Simulation summary

r2SCAN+rVV10 run on Rh2Cr [P63/mmc], ε_biax = +2% in the (11-20) plane finished: calculated bandgap energy = 0.0 eV
GW (G₀W₀@r2SCAN) run on GaAl5PAs5 [P3m1], +2.4% biaxial strain in the (0001) plane, other dimensions held finished: calculated bandgap energy = 2.0 eV
r2SCAN50 run on Mg5STe4 [I-4m2] finished: calculated bandgap energy = 5.3 eV
HSE run on TiTa3 [P4/nmm], on the lattice of TiV3 finished: calculated bandgap energy = 0.0 eV
HSE03+SOC run on Zr3SSeTe4 [P3m1], +2% (0001) biaxial strain, out-of-plane dimension fixed finished: calculated bandgap energy = 0.0 eV
HSE run on CdMg3 [Pm-3m] finished: calculated bandgap energy = 0.0 eV
DD-r2SCANH run on defect chalcopyrite Al2CdTe4 finished: calculated bandgap energy = 2.9 eV
evGW@r2SCAN run on SiBr3 [R-3], at 3 GPa (remark: doubtful: the step to a band edge, which was taken from another method's bands, may not hold here) finished: calculated bandgap energy = 6.7 eV